Calculated properties

When CH3CH2CH2CH3 on the (100) surface of rhodium is calculated with rev-vdW-DF2, the r(C–C) within the adsorbate is 1.52 Å.

We ran rev-vdW-DF2 on Al(Me-amd)Cl2 adsorbed on Al-terminated Ni2Al3(10-11) (Me-amd: N,N'-dimethylacetamidinate) and found that its r(C–C) within the adsorbate is 1.53 Å and its max. Al-Cl bond length (adsorbate) is 2.34 Å.